First-principles data

With r²SCAN with a full core hole, we obtain for an O atom (neighbours Zn at 2.02 Å (which has 4 O), In at 2.07 Å (6 O), Zn at 2.10 Å (5 O), In at 2.12 Å (5 O)) in amorphous InGaZnO4 (cooled at 3 K/ps) (defect-free, quenched sample 6, 1 eV broadening, energy scale calibrated to ZnO's measured peak) (remark: not checked against measurements; a learned potential made the glass) an O K-edge absorption cross section at the 1st of 5 peaks of 0.82 Mb, a maximum cross-section σ_max of O K-edge absorption peak 2 of 5 of 0.82 Mb, a σ_abs at the 3rd of 5 O K-edge peaks of 0.57 Mb, an O K-edge absorption cross section at the 4th of 5 peaks of 0.80 Mb and an O K-edge absorption cross section at the 5th of 5 peaks of 0.49 Mb.
Calculations on an O atom (bonded to 4 In; 3.87 Å from the defect) at an O vacancy holding one H (charge -1; as H on metal; the missing O was bonded to 3 In and 1 Zn; nearest metals In at 2.0 Å, Zn at 2.4 Å, In at 2.4 Å, In at 2.5 Å and Zn at 2.9 Å) in amorphous In-Ga-Zn oxide (In:Ga:Zn = 2:1:3) with HSE06 on r²SCAN geometries (remark: such values missed their lab check; a learned potential made the glass; metals trap two of the electrons, and in HSE06 such forms are almost never as stable as charge +1; includes a lasting rearrangement of the glass) yield a ¹⁷O quadrupolar coupling constant C_Q of -2.18 MHz.